| compound | symmetry | observed | theory | remark | formation energy per atom [eV/atom] |
|---|---|---|---|---|---|
| monoclinic Ag2 As1 Li1 Se2 Te2 | C2 | - | r²SCAN | - | -0.3 |
| Si3As4 | P-43m | - | TPSS | - | 0.0 |
| hexagonal disodium diselenide | P-62m | formation enthalpy -194.2 kJ/mol | DFT-LDA | doubtful | -0.9 |
| CaNi2AgZn2 | P-3m1 | - | HSE | - | -0.1 |
| tetragonal Al1 N5 Sc4 | I4/m | - | GGA-PBEsol | - | -1.9 |
| monoclinic Cd1 In6 Y3 Zn2 | C2/m | - | r²SCAN | - | -0.5 |
| monoclinic S6 Se2 Sn3 Ti1 | C2/m | - | r²SCAN | - | -0.7 |
| tetragonal Mo2 Ru1 | I4/mmm | - | HSE | - | 0.2 |
| Heusler TiRu2Sn | - | - | rSCAN | - | -0.6 |
| Mg2Zn2SeS3 | C2 | - | PET-OMat-S (machine-learned potential) | - | -1.1 |
| hexagonal N6 Ta4 V1 Zr1 | P-6 | - | MACE-MPA-0 (machine-learned potential) | - | -1.0 |
| AlHBr | Immm | - | r²SCAN | doubtful: it relaxed to a cell whose proportions differ from the given one's by over 8% | -0.1 |
| CsLiTeBr6 | P312 | - | r²SCAN | - | -1.2 |
| tetragonal P1 Sc2 | P4/nmm | - | optB86b-vdW | - | -1.1 |
| tetragonal Hf1 Nb1 Ru4 Ti2 | P4/mmm | - | r²SCAN | - | -0.7 |
| HfCo2Au | P4/mmm | - | r²SCAN | - | -0.2 |
| Zn2SiGeSb4 | I-4 | - | r²SCAN | - | 0.0 |
| WAg2Cu | Pmmm | - | PET-MAD-S 1.6 (machine-learned potential) | - | 0.6 |
| tetragonal Al2 Ta3 | P4/mbm | - | r²SCAN | - | -0.3 |
| cubic Ge1 Mn1 Rh1 Ti1 | F-43m | - | PET-OMat-S (machine-learned potential) | - | -0.6 |
| monoclinic hafnium(IV) selenide | P21/c | - | MACE-MPA-0 (machine-learned potential) | - | -1.2 |
| monoclinic Ba1 Ge1 P2 Se8 | C2/m | - | GGA-PBEsol | - | -0.4 |
| tetragonal Cu1 Ni2 Ta1 | P4/mmm | - | RPA@r2SCAN | - | -0.1 |
| MoWRh6 | P-6m2 | - | AM05+SOC | doubtful: it includes the strain energy of another functional's geometry | -0.3 |
| trigonal Hf2 Ru1 | P-3m1 | - | MS1 | - | -0.4 |
| orthorhombic B1 Ga2 N5 Sc2 | Imm2 | - | HSE | - | -0.8 |
| tetragonal Hg1 K1 O2 Rb1 | I4mm | - | r²SCAN | - | -1.2 |
| rhombohedral Ga1 In1 S1 Se1 | R3m | - | rev-vdW-DF2 | - | -0.5 |
| monoclinic S1 Se1 Si1 | Cc | - | MS1 | - | -0.5 |
| Cs4SiCN4 | C2/m | - | r²SCAN | - | -0.4 |
| Co4Si3Ge5 | P-43m | - | DFT-LDA | - | -0.3 |
| orthorhombic Ag2 In1 | Pmmn | - | GGA-PBEsol | - | 0.0 |